DFT (PBE) predicts that the Cl–Si(O)(O)–CH₂–Si–OH dimer system subjected to +0.5% applied strain has a strain and steric energy of 0.80 eV per dimer and an ionisation potential of 4.49 eV.
DFT (r2SCAN) predicts that orthorhombic BaPd₂Si [Pnma] has a V/N of 23.2 Å³/atom.
DFT (r2SCAN) predicts that hexagonal Hf₅Ga₃Si [P6₃/mcm] has an E_form of -0.57 eV atom⁻¹.
r2SCAN+rVV10 gives cubic Pb₂ZnTeO₆ [Fm3̄m] a V/N of 12.7 Å³/atom.